Relaxed structures from a DFT study of Cr on Sn's site in SnO2 (P42/mnm)

They can include metastable forms and reference structures, such as a clean host or a free molecule. Learned potentials proposed many of the starting structures, and made any amorphous part.

A periodic cell (CrO80Sn39, charge -1, net moment 3 μB), relaxed in HSE06:
120
Lattice="9.5191 -4.7596 -6.4013 -4.7596 -9.5191 6.4013 -9.5191 4.7596 -6.4013" pbc="T T T"
O 0.904 -0.908 -11.244
Sn 0 0 -9.651
O 1.443 -3.302 -9.603
O -1.462 -1.453 -9.595
O -3.296 1.458 -9.6
O -3.833 -5.675 -8.002
O -0.933 -3.839 -8
O 3.823 -3.835 -8.001
Sn -2.39 -2.373 -8.006
Sn 2.364 -2.377 -8.004
O -3.852 -0.913 -7.996
O 0.915 -0.919 -8.011
O -5.698 0.939 -8.007
O -3.325 -8.09 -6.401
O -1.461 -6.232 -6.401
O 3.301 -6.216 -6.401
Sn -4.759 -4.762 -6.401
Sn -0.016 -4.766 -6.401
Sn 4.759 -4.75 -6.401
O -3.306 -3.297 -6.401
O 1.443 -3.302 -6.401
O 6.199 -3.285 -6.401
O -1.465 -1.456 -6.401
O -6.227 -1.449 -6.401
Sn -4.78 0.027 -6.401
Sn 0 0 -6.401
O -8.052 1.435 -6.401
O -3.296 1.462 -6.401
O -5.663 -8.611 -4.843
O -0.913 -8.609 -4.798
O 3.839 -8.598 -4.803
Sn -7.1 -7.172 -4.807
Sn -2.408 -7.178 -4.82
Sn 2.38 -7.139 -4.802
Sn 7.168 -7.101 -4.82
O -3.833 -5.675 -4.8
O 0.92 -5.681 -4.803
O 5.672 -5.67 -4.798
O -5.672 -3.826 -4.798
O -0.933 -3.839 -4.803
O 3.823 -3.835 -4.801
Sn -7.139 -2.38 -4.8
Sn -2.39 -2.373 -4.797
Sn 2.364 -2.377 -4.799
O -8.607 -0.933 -4.798
O -3.852 -0.913 -4.806
O 0.915 -0.919 -4.791
O -5.698 0.939 -4.796
Sn -7.179 2.413 -4.807
O -1.463 -10.977 -3.199
Sn 0.009 -9.534 -3.198
Sn 4.773 -9.513 -3.203
O -3.297 -8.066 -3.194
O 1.463 -8.066 -3.201
O 6.222 -8.047 -3.216
O -6.203 -6.217 -3.201
O -1.462 -6.232 -3.216
O 3.297 -6.213 -3.202
Sn -9.51 -4.774 -3.204
Sn -4.746 -4.753 -3.198
Sn -0.013 -4.766 -3.203
Sn 4.751 -4.745 -3.198
O -8.056 -3.306 -3.2
O -3.297 -3.287 -3.185
O 1.443 -3.302 -3.2
O -10.981 -1.472 -3.186
O -6.222 -1.454 -3.2
O -1.462 -1.453 -3.208
Sn -9.532 -0.006 -3.198
Sn -4.768 0.015 -3.204
Sn 0 0 -3.152
O -3.296 1.458 -3.202
Sn 2.419 -11.932 -1.594
O 0.939 -10.458 -1.605
O -5.674 -8.6 -1.61
O -0.907 -8.606 -1.595
O 3.848 -8.586 -1.603
Sn -7.123 -7.142 -1.603
Sn -2.369 -7.147 -1.604
Sn 2.38 -7.139 -1.601
O -8.583 -5.684 -1.6
O -3.827 -5.68 -1.599
O 0.912 -5.693 -1.603
O -10.432 -3.849 -1.604
O -5.68 -3.838 -1.599
O -0.926 -3.844 -1.601
Sn -11.927 -2.418 -1.581
Sn -7.139 -2.38 -1.6
Sn -2.352 -2.342 -1.581
Sn 2.34 -2.347 -1.594
O -8.599 -0.922 -1.598
O -3.847 -0.91 -1.604
O 0.904 -0.908 -1.559
O -1.463 -10.981 0
O 3.293 -10.954 0
Sn 0.02 -9.546 0
O -3.294 -8.063 0
O 1.467 -8.071 0
O -10.959 -6.234 0
O -6.203 -6.217 0
O -1.453 -6.223 0
Sn -9.519 -4.769 0
Sn -4.744 -4.753 0
Sn -0.001 -4.758 0
O -8.06 -3.304 0
O -3.298 -3.287 0
O -1.434 -1.429 0
Cr 0 0 0
O 0.939 -10.458 1.605
O -5.674 -8.6 1.61
O -0.907 -8.606 1.595
Sn -7.124 -7.142 1.603
Sn -2.369 -7.147 1.604
O -8.583 -5.684 1.6
O -3.827 -5.68 1.599
O -0.926 -3.844 1.601
O -1.464 -10.977 3.199
O -3.297 -8.066 3.194
O -6.203 -6.217 3.201
O -5.663 -8.611 4.842

A periodic cell (CrO80Sn39, charge +2, net moment 2 μB), relaxed in HSE06:
120
Lattice="9.5191 -4.7596 -6.4013 -4.7596 -9.5191 6.4013 -9.5191 4.7596 -6.4013" pbc="T T T"
O 0.923 -0.961 -11.221
O 1.457 -3.302 -9.638
O -1.434 -1.512 -9.628
Sn -0.015 -0.026 -9.609
O -3.308 1.464 -9.601
O -3.828 -5.682 -8.006
O -0.915 -3.849 -8.034
O 3.827 -3.837 -8.006
Sn -2.379 -2.399 -8.009
Sn 2.368 -2.391 -7.989
O -3.832 -0.924 -8.014
O 0.922 -0.924 -8.004
O -5.701 0.931 -7.984
Sn -4.759 -9.508 -6.401
O -3.294 -8.064 -6.401
O -1.446 -6.217 -6.401
O 3.293 -6.203 -6.401
Sn -4.758 -4.763 -6.401
Sn -0.004 -4.76 -6.401
Sn 4.759 -4.753 -6.401
O -3.292 -3.313 -6.401
O 1.444 -3.306 -6.401
O 6.213 -3.293 -6.401
O -6.195 -1.451 -6.401
O -1.461 -1.478 -6.401
Sn -4.731 -0.004 -6.401
Sn -0.017 -0.016 -6.401
O -8.139 1.378 -6.401
O -3.299 1.462 -6.401
O -8.646 -0.844 -5
O -5.683 -8.614 -4.798
O -0.928 -8.604 -4.799
O 3.83 -8.589 -4.787
Sn -7.136 -7.139 -4.8
Sn -2.373 -7.131 -4.81
Sn 2.379 -7.114 -4.794
Sn 7.13 -7.141 -4.826
O -3.828 -5.681 -4.796
O 0.913 -5.668 -4.769
O 5.668 -5.687 -4.797
O -5.667 -3.829 -4.796
O -0.915 -3.849 -4.769
O 3.827 -3.837 -4.797
Sn -7.128 -2.376 -4.826
Sn -2.379 -2.399 -4.794
Sn 2.368 -2.391 -4.814
O -3.833 -0.924 -4.788
O 0.922 -0.923 -4.799
O -5.701 0.931 -4.819
Sn -7.069 2.446 -4.738
Sn -9.525 -0.004 -3.251
O -1.445 -10.944 -3.152
Sn 0.019 -9.486 -3.189
Sn 4.765 -9.523 -3.202
O -3.31 -8.088 -3.235
O 6.259 -8.098 -3.231
O 1.433 -8 -3.175
O -6.21 -6.221 -3.198
O -1.457 -6.219 -3.171
O 3.262 -6.179 -3.171
Sn -4.754 -4.763 -3.199
Sn 4.756 -4.753 -3.201
Sn -9.5 -4.727 -3.212
O -3.26 -3.338 -3.171
O 1.457 -3.302 -3.165
O -8.086 -3.241 -3.226
O -10.976 -1.46 -3.231
O -1.434 -1.512 -3.175
O -6.257 -1.419 -3.23
Sn -4.763 0.007 -3.2
Sn -0.015 -0.026 -3.194
O -3.308 1.464 -3.201
Sn -0.006 -4.764 -3.15
Sn 2.45 -2.314 -1.664
Sn 2.383 -11.899 -1.601
O 0.931 -10.423 -1.604
O -5.677 -8.606 -1.605
O -0.913 -8.553 -1.573
O 3.852 -8.588 -1.605
Sn -2.438 -7.191 -1.645
Sn -7.139 -7.139 -1.603
Sn 2.391 -7.135 -1.575
O -8.609 -5.675 -1.604
O -3.817 -5.68 -1.576
O -10.447 -3.844 -1.602
O -5.689 -3.83 -1.614
Sn -11.892 -2.371 -1.591
Sn -7.14 -2.355 -1.607
Sn -2.389 -2.381 -1.576
O 0.923 -0.961 -1.582
O -8.606 -0.908 -1.632
O -3.851 -0.928 -1.604
O 0.873 -5.604 -1.401
O -0.848 -3.89 -1.401
O -1.464 -10.977 0
O 3.309 -10.984 0
Sn 0.006 -9.536 0
O -3.292 -8.054 0
O 1.47 -8.069 0
O -11.003 -6.24 0
O -6.225 -6.216 0
O -1.398 -6.151 0
Sn -9.501 -4.741 0
Sn -4.794 -4.747 0
Cr 0.207 -4.553 0
O -8.06 -3.279 0
O -3.321 -3.304 0
O -1.466 -1.447 0
O -0.848 -3.89 1.401
O 0.931 -10.423 1.604
O -5.677 -8.605 1.605
O -0.913 -8.553 1.573
Sn -2.438 -7.191 1.645
Sn -7.139 -7.139 1.604
O -8.609 -5.675 1.605
O -3.817 -5.68 1.575
O -1.445 -10.944 3.152
O -3.31 -8.087 3.235
O -6.21 -6.221 3.198
O -5.683 -8.614 4.798

A periodic cell (CrO80Sn39, charge +1, net moment 1 μB), relaxed in HSE06:
120
Lattice="9.5191 -4.7596 -6.4013 -4.7596 -9.5191 6.4013 -9.5191 4.7596 -6.4013" pbc="T T T"
O 0.92 -0.946 -11.217
O 1.447 -3.313 -9.623
O -1.422 -1.488 -9.626
O -3.306 1.46 -9.6
O -3.83 -5.676 -8.005
O -0.91 -3.84 -8.024
O 3.831 -3.84 -8.005
Sn -2.362 -2.38 -8.008
Sn 2.377 -2.385 -7.995
O -3.83 -0.922 -8.013
O 0.93 -0.92 -8.002
O -5.708 0.91 -7.986
Sn -4.76 -9.505 -6.402
O -3.298 -8.061 -6.402
O -1.454 -6.22 -6.402
O 3.291 -6.21 -6.402
Sn -4.754 -4.751 -6.402
Sn -0.003 -4.762 -6.402
Sn 4.761 -4.762 -6.402
O -3.286 -3.298 -6.402
O 1.453 -3.306 -6.402
O 6.224 -3.306 -6.402
O -6.201 -1.463 -6.402
O -1.445 -1.455 -6.402
Sn -4.74 -0.011 -6.402
O -8.196 1.324 -6.402
O -3.303 1.46 -6.402
O -8.652 -0.867 -4.966
O -5.669 -8.594 -4.794
O -0.935 -8.61 -4.804
O 3.83 -8.586 -4.792
Sn -7.137 -7.137 -4.801
Sn -2.381 -7.136 -4.798
Sn 2.371 -7.129 -4.797
Sn 7.144 -7.139 -4.819
O -3.83 -5.676 -4.799
O 0.917 -5.672 -4.78
O 5.674 -5.687 -4.795
O -5.669 -3.826 -4.795
O -0.91 -3.84 -4.781
O 3.831 -3.84 -4.8
Sn -7.142 -2.378 -4.82
Sn -2.362 -2.38 -4.797
Sn 2.377 -2.385 -4.809
O -3.83 -0.922 -4.791
O 0.93 -0.92 -4.803
O -5.708 0.91 -4.819
Sn -7.135 2.381 -4.779
O -1.464 -10.981 -3.193
Sn -4.742 -9.511 -3.2
Sn -0.004 -9.513 -3.196
Sn 4.767 -9.518 -3.204
O 6.261 -8.082 -3.22
O -3.281 -8.049 -3.187
O 1.429 -8.023 -3.182
O -6.217 -6.213 -3.199
O -1.439 -6.202 -3.19
O 3.261 -6.187 -3.179
Sn -9.523 -4.753 -3.207
Sn -4.753 -4.758 -3.199
Sn -0.001 -4.76 -3.164
Sn 4.755 -4.757 -3.201
O -8.09 -3.263 -3.221
O -3.259 -3.322 -3.183
O 1.447 -3.313 -3.181
O -1.422 -1.488 -3.179
O -10.958 -1.443 -3.213
O -6.258 -1.428 -3.224
Sn -9.52 0 -3.239
Sn -4.764 0.003 -3.202
O -3.306 1.46 -3.205
Sn 2.382 -11.896 -1.602
O 0.92 -10.441 -1.605
O -5.675 -8.599 -1.601
O -0.912 -8.583 -1.592
O 3.85 -8.585 -1.608
Sn -7.138 -7.137 -1.602
Sn -2.344 -7.099 -1.582
Sn 2.377 -7.137 -1.583
O -8.613 -5.683 -1.6
O -3.826 -5.664 -1.591
O -10.454 -3.85 -1.599
O -5.689 -3.826 -1.611
Sn -11.9 -2.376 -1.605
Sn -7.148 -2.37 -1.606
Sn -2.375 -2.379 -1.584
Sn 2.384 -2.379 -1.624
O -8.602 -0.913 -1.623
O -3.845 -0.927 -1.608
O 0.92 -0.946 -1.588
O 0.867 -5.627 -1.437
O -0.866 -3.891 -1.438
O -1.458 -10.98 -0.001
O 3.306 -10.974 -0.001
Sn -4.745 -9.506 -0.001
Sn 0.001 -9.525 -0.001
O 1.476 -8.081 -0.001
O -3.272 -8.028 -0.001
O -11.021 -6.265 -0.001
O -6.223 -6.211 -0.001
O -1.366 -6.123 -0.001
Sn -9.524 -4.759 -0.001
Sn -4.772 -4.746 -0.001
Cr 0.059 -4.701 -0.001
O -8.072 -3.293 -0.001
O -3.32 -3.281 -0.001
O -1.463 -1.439 -0.001
O -0.867 -3.891 1.436
O 0.92 -10.441 1.603
O -5.675 -8.598 1.6
O -0.912 -8.583 1.59
Sn -7.138 -7.137 1.6
Sn -2.344 -7.099 1.58
O -8.613 -5.683 1.599
O -3.826 -5.664 1.589
O -1.464 -10.981 3.191
Sn -4.742 -9.511 3.198
O -3.281 -8.049 3.186
O -6.217 -6.213 3.197
O -5.669 -8.594 4.793

A periodic cell (CrO80Sn39, net moment 2 μB), relaxed in HSE06:
120
Lattice="9.5191 -4.7596 -6.4013 -4.7596 -9.5191 6.4013 -9.5191 4.7596 -6.4013" pbc="T T T"
O 0.921 -0.932 -11.21
O 1.453 -3.311 -9.602
O -1.429 -1.473 -9.613
O -3.298 1.455 -9.6
O -3.842 -5.673 -8
O -0.911 -3.841 -8.018
O 3.845 -3.845 -8
Sn -2.361 -2.381 -8.005
Sn 2.389 -2.385 -8.003
O -3.824 -0.925 -8.008
O 0.939 -0.913 -7.999
O -5.69 0.905 -7.996
O -3.303 -8.058 -6.402
O -1.459 -6.216 -6.402
O 3.294 -6.221 -6.402
Sn 0.002 -4.759 -6.402
Sn 4.773 -4.78 -6.402
Sn -4.77 -4.739 -6.402
O -3.29 -3.297 -6.402
O 1.462 -3.302 -6.402
O 6.227 -3.309 -6.402
O -6.198 -1.473 -6.402
O -1.439 -1.455 -6.402
Sn -4.749 -0.013 -6.402
O -8.15 1.365 -6.402
O -3.299 1.456 -6.402
O -8.632 -0.888 -4.904
O -5.669 -8.589 -4.796
O -0.936 -8.605 -4.806
O 3.828 -8.594 -4.797
Sn 7.168 -7.16 -4.813
Sn -7.138 -7.139 -4.8
Sn -2.385 -7.133 -4.802
Sn 2.364 -7.137 -4.799
O -3.842 -5.673 -4.804
O 0.915 -5.677 -4.786
O 5.689 -5.697 -4.795
O -5.685 -3.822 -4.795
O -0.911 -3.841 -4.786
O 3.845 -3.845 -4.805
Sn -7.164 -2.359 -4.814
Sn -2.361 -2.381 -4.799
Sn 2.389 -2.385 -4.802
O -3.824 -0.925 -4.796
O 0.939 -0.913 -4.805
O -5.69 0.905 -4.808
Sn -7.17 2.341 -4.81
O -1.468 -10.99 -3.213
Sn -4.742 -9.514 -3.201
Sn -0.014 -9.524 -3.202
Sn 4.76 -9.51 -3.2
O 6.245 -8.073 -3.21
O -3.288 -8.047 -3.19
O 1.433 -8.045 -3.191
O -6.217 -6.214 -3.199
O -1.45 -6.207 -3.203
O 3.278 -6.205 -3.194
Sn -9.533 -4.764 -3.201
Sn -4.759 -4.75 -3.203
Sn 0.002 -4.759 -3.156
Sn 4.762 -4.768 -3.203
O -8.087 -3.285 -3.212
O -3.274 -3.314 -3.193
O 1.453 -3.311 -3.203
O -1.429 -1.474 -3.191
O -10.969 -1.448 -3.201
O -6.242 -1.445 -3.21
Sn -9.518 0.001 -3.247
Sn -4.757 -0.008 -3.2
O -3.298 1.455 -3.204
Sn 2.382 -11.898 -1.603
O 0.913 -10.449 -1.607
O -5.669 -8.594 -1.599
O -0.917 -8.586 -1.594
O 3.834 -8.581 -1.608
Sn -7.138 -7.139 -1.601
Sn -2.346 -7.099 -1.593
Sn 2.355 -7.118 -1.59
O -8.606 -5.684 -1.599
O -3.826 -5.664 -1.595
O -10.455 -3.846 -1.598
O -5.692 -3.834 -1.607
Sn -11.904 -2.373 -1.601
Sn -7.155 -2.377 -1.604
Sn -2.351 -2.4 -1.589
Sn 2.35 -2.419 -1.593
O -8.604 -0.917 -1.617
O -3.83 -0.937 -1.608
O 0.921 -0.932 -1.594
O 0.888 -5.648 -1.5
O -0.883 -3.871 -1.499
Sn 4.759 -14.274 -0.001
O -1.453 -10.979 -0.001
O 3.296 -10.968 -0.001
Sn -4.738 -9.506 -0.001
Sn 0.004 -9.523 -0.001
O 1.471 -8.083 -0.001
O -3.268 -8.02 -0.001
O -11.007 -6.258 -0.001
O -6.217 -6.214 -0.001
O -1.365 -6.123 -0.001
Sn -9.537 -4.772 -0.001
Cr 0.002 -4.759 -0.001
Sn -4.766 -4.746 -0.001
O -8.076 -3.303 -0.001
O -3.318 -3.285 -0.001
O -1.467 -1.435 -0.001
O -0.884 -3.87 1.499
O 0.913 -10.449 1.605
O -5.669 -8.594 1.597
O -0.917 -8.586 1.592
Sn -7.137 -7.139 1.599
Sn -2.346 -7.099 1.591
O -8.606 -5.684 1.597
O -3.826 -5.664 1.593
O -1.468 -10.99 3.211
Sn -4.742 -9.514 3.199
O -3.288 -8.047 3.188
O -6.217 -6.213 3.197
O -5.669 -8.589 4.794

A periodic cell (CrO80Sn39, net moment 2 μB), relaxed in HSE06:
120
Lattice="9.5191 -4.7596 -6.4013 -4.7596 -9.5191 6.4013 -9.5191 4.7596 -6.4013" pbc="T T T"
O 0.886 -0.889 -11.303
O 1.432 -3.286 -9.613
O -1.451 -1.448 -9.602
Sn 0.001 -0.001 -9.649
O -3.275 1.445 -9.612
O -3.84 -5.692 -7.996
O -0.937 -3.847 -7.999
O 3.826 -3.835 -8.008
Sn -2.387 -2.374 -8.003
Sn 2.363 -2.378 -8.005
O -3.843 -0.915 -8
O 0.914 -0.918 -8.018
O -5.686 0.937 -8.01
O -3.392 -8.155 -6.402
O -1.49 -6.259 -6.402
O 3.301 -6.215 -6.402
Sn -4.762 -4.755 -6.402
Sn -0.019 -4.773 -6.402
Sn 4.752 -4.747 -6.402
O -3.304 -3.299 -6.402
O 1.442 -3.304 -6.402
O 6.2 -3.286 -6.402
O -1.46 -1.457 -6.402
O -6.225 -1.45 -6.402
Sn -4.771 0.02 -6.402
Sn 0 0 -6.402
O -8.05 1.435 -6.402
O -3.292 1.461 -6.403
O -5.644 -8.632 -4.905
O -0.932 -8.615 -4.808
O 3.849 -8.594 -4.805
Sn -7.112 -7.16 -4.814
Sn -2.411 -7.179 -4.81
Sn 2.38 -7.14 -4.802
Sn 7.172 -7.1 -4.81
O -3.84 -5.692 -4.809
O 0.912 -5.685 -4.804
O 5.692 -5.664 -4.808
O -5.67 -3.83 -4.796
O -0.937 -3.847 -4.806
O 3.826 -3.835 -4.797
Sn -7.139 -2.38 -4.801
Sn -2.387 -2.374 -4.802
Sn 2.363 -2.378 -4.799
O -8.608 -0.93 -4.796
O -3.843 -0.915 -4.804
O 0.913 -0.918 -4.786
O -5.687 0.937 -4.795
Sn -7.166 2.4 -4.813
O -1.483 -10.965 -3.21
Sn 0.002 -9.528 -3.2
Sn 4.776 -9.514 -3.203
O -3.308 -8.071 -3.201
O 1.46 -8.065 -3.204
O 6.23 -8.048 -3.213
O -6.19 -6.234 -3.212
O -1.469 -6.231 -3.213
O 3.301 -6.214 -3.204
Sn -9.518 -4.769 -3.203
Sn -4.743 -4.755 -3.201
Sn -0.015 -4.765 -3.202
Sn 4.759 -4.751 -3.2
O -8.059 -3.305 -3.199
O -3.29 -3.288 -3.19
O 1.431 -3.285 -3.191
O -10.988 -1.472 -3.19
O -6.218 -1.455 -3.199
O -1.451 -1.449 -3.203
Sn -9.534 -0.005 -3.201
Sn -4.76 0.009 -3.203
Sn 0 0 -3.156
O -3.276 1.446 -3.194
Sn 2.407 -11.92 -1.59
O 0.928 -10.457 -1.608
O -5.672 -8.602 -1.618
O -0.916 -8.605 -1.599
O 3.849 -8.589 -1.607
Sn -7.121 -7.142 -1.604
Sn -2.372 -7.146 -1.601
Sn 2.38 -7.14 -1.603
O -8.585 -5.685 -1.607
O -3.821 -5.673 -1.598
O 0.911 -5.69 -1.607
O -10.451 -3.855 -1.595
O -5.671 -3.835 -1.599
O -0.919 -3.827 -1.594
Sn -11.931 -2.42 -1.593
Sn -7.139 -2.38 -1.601
Sn 2.354 -2.359 -1.589
Sn -2.348 -2.34 -1.593
O -8.607 -0.925 -1.599
O -3.827 -0.905 -1.595
O 0.885 -0.888 -1.498
O -1.467 -10.981 -0.001
O 3.291 -10.955 -0.001
Sn 0.012 -9.54 -0.001
O -3.299 -8.062 -0.001
O 1.466 -8.07 -0.001
O -10.959 -6.233 -0.001
O -6.2 -6.216 -0.001
O -1.454 -6.22 -0.001
Sn -9.51 -4.773 -0.001
Sn 0.003 -4.764 -0.001
Sn -4.74 -4.747 -0.001
O -8.06 -3.304 -0.001
O -3.269 -3.261 -0.001
O -1.366 -1.364 -0.001
Cr 0.001 0 -0.001
O 0.928 -10.457 1.606
O -5.672 -8.601 1.615
O -0.916 -8.605 1.597
Sn -7.122 -7.141 1.602
Sn -2.372 -7.145 1.6
O -8.585 -5.685 1.605
O -3.822 -5.673 1.596
O -0.919 -3.828 1.593
O -1.484 -10.965 3.208
O -3.307 -8.071 3.199
O -6.19 -6.233 3.21
O -5.645 -8.63 4.9
